DFT results

[r²SCAN] rhombohedral Hf2S3 in R-3, (11-20) face, d_slab = 12.1 Å: density of states within about 0.2 eV of the Fermi level = 0.330 states/eV per atom
[HSE] monoclinic ThPo2Br2 in C2/m: density of states within about 0.2 eV of the Fermi level = 0.169 states/eV per atom
[r²SCAN] orthorhombic WAlO4 in Cmmm, (100) face, d_slab = 9.5 Å: density of states within about 0.2 eV of the Fermi level = 0.294 states/eV per atom
[MS-PBEl] tetragonal Zr2TaGe2 in P4/mbm, (100) face, d_slab = 10.4 Å: density of states within about 0.2 eV of the Fermi level = 0.808 states/eV per atom
[r²SCAN] tetragonal FeCo2Ni2 in I4mm, (110) face, d_slab = 7.0 Å: density of states within about 0.2 eV of the Fermi level = 0.883 states/eV per atom, spin polarisation near the Fermi level = -65.76 %, largest spin moment on one atom = 3.246 μB
[HSE] monoclinic WMoSiGe3 in Cm, (010) face, d_slab = 9.8 Å: density of states within about 0.2 eV of the Fermi level = 0.449 states/eV per atom
[GGA-PBEsol] ScGe, slab cut parallel to the (001) plane, ≈10 Å thick, Sc → Y substitution at the outermost Sc sites: density of states within about 0.2 eV of the Fermi level = 0.707 states/eV per atom
[GGA-PBEsol] orthorhombic La2GaTe in Cmcm, (001) face, d_slab = 8.7 Å: density of states within about 0.2 eV of the Fermi level = 0.911 states/eV per atom
[HSE] Ba3Al2GeSi, (100) film, about 11 Å thick (on the ordered crystal's own axes), with Zn for the outermost Al: density of states within about 0.2 eV of the Fermi level = 0.547 states/eV per atom
[GGA-PBEsol] orthorhombic Ba2Pt3 in Cmce, (110) face, d_slab = 9.7 Å: density of states within about 0.2 eV of the Fermi level = 0.400 states/eV per atom
[r²SCAN] tetragonal Sc2As in P4/nmm, (001) face, d_slab = 22.3 Å: density of states within about 0.2 eV of the Fermi level = 0.856 states/eV per atom
[r²SCAN] Ti5WMn4 in P4/mmm, (110) surface, 8.4 Å film (remark: doubtful): density of states within about 0.2 eV of the Fermi level = 0.991 states/eV per atom, spin polarisation near the Fermi level = -32.04 %, largest spin moment on one atom = 3.294 μB
[SCAN+rVV10] monoclinic Hf5TiN5 in C2/m, (100) face, d_slab = 14.1 Å: density of states within about 0.2 eV of the Fermi level = 0.409 states/eV per atom
[vdW-DF2] BaLa8Ir4 in C2/m, (110) surface, 4.1 Å film: density of states within about 0.2 eV of the Fermi level = 0.967 states/eV per atom
[HSE] tetragonal CaY5Ru4 in P4/mmm, (101) face, d_slab = 10.0 Å: density of states within about 0.2 eV of the Fermi level = 0.533 states/eV per atom
[GGA-PBEsol] hexagonal NiZn2Al6 in P-62m, (10-10) face, d_slab = 11.9 Å: density of states within about 0.2 eV of the Fermi level = 0.346 states/eV per atom
[optB88-vdW] tetragonal Co3Pt4Cu in P4/mmm, (110) face, d_slab = 3.8 Å: density of states within about 0.2 eV of the Fermi level = 1.438 states/eV per atom, spin polarisation near the Fermi level = -69.81 %, largest spin moment on one atom = 2.073 μB
[mBEEF] orthorhombic HfAuIn in Cmcm: density of states within about 0.2 eV of the Fermi level = 0.370 states/eV per atom
[GGA-PBEsol] NaCl-type PuAs: density of states within about 0.2 eV of the Fermi level = 3.594 states/eV per atom, mean Fermi velocity = 0.741 10⁵ m/s, spin polarisation near the Fermi level = 97.07 %, largest spin moment on one atom = 4.903 μB; vs lab value: ordered moment 0.58 μB (for Pu)
[r²SCAN] ScPtGaAl, slab cut parallel to the (110) plane, ca. 12 Å thick, in the ordered crystal's own setting: density of states within about 0.2 eV of the Fermi level = 0.496 states/eV per atom
[r²SCAN] B20 MnSi, (001) face, d_slab = 8.9 Å: density of states within about 0.2 eV of the Fermi level = 0.566 states/eV per atom, spin polarisation near the Fermi level = 9.37 %, largest spin moment on one atom = 3.208 μB
[HSE] trigonal In3PSb2 in P-3m1, (11-20) face, d_slab = 8.0 Å: density of states within about 0.2 eV of the Fermi level = 0.409 states/eV per atom
[v2-sregTM] orthorhombic NbPtGe in Pnma, (010) face, d_slab = 3.9 Å: density of states within about 0.2 eV of the Fermi level = 0.602 states/eV per atom
[GGA-PBEsol] La3PdZn, slab cut parallel to the (110) plane, thickness t ≈ 10 Å (ordered-cell indices), Ce substitution at the outermost La sites: density of states within about 0.2 eV of the Fermi level = 1.464 states/eV per atom, spin polarisation near the Fermi level = 19.47 %, largest spin moment on one atom = 0.341 μB
[GGA-PBEsol] tetragonal PtNi2CuAl4 in P4mm, (110) face, d_slab = 6.2 Å (remark: doubtful): density of states within about 0.2 eV of the Fermi level = 0.486 states/eV per atom
[GGA-PBEsol] HfAuCuIn in F-43m, (110) surface, 9.2 Å film: density of states within about 0.2 eV of the Fermi level = 0.472 states/eV per atom
[GGA-PBEsol] FePt4 in R-3m: density of states within about 0.2 eV of the Fermi level = 1.110 states/eV per atom, spin polarisation near the Fermi level = 0.17 %, largest spin moment on one atom = 2.944 μB
[r²SCAN] tetragonal La2Ni4P3 in I-4m2: density of states within about 0.2 eV of the Fermi level = 0.270 states/eV per atom
[r2SCAN+D3(BJ)] trigonal ZrTaCSn in P-3m1: density of states within about 0.2 eV of the Fermi level = 0.367 states/eV per atom
[r²SCAN] tetragonal LaSc5Zn4 in P4/mmm, (101) face, d_slab = 6.5 Å: density of states within about 0.2 eV of the Fermi level = 1.086 states/eV per atom
[LDA] rhombohedral ScCrAs2 in R-3m, (11-20) face, d_slab = 5.6 Å: density of states within about 0.2 eV of the Fermi level = 0.798 states/eV per atom, spin polarisation near the Fermi level = 53.46 %, largest spin moment on one atom = 3.042 μB
[GGA-PBEsol] tetragonal Sc3Cu2 in P4/mmm, (110) face, d_slab = 9.1 Å: density of states within about 0.2 eV of the Fermi level = 1.174 states/eV per atom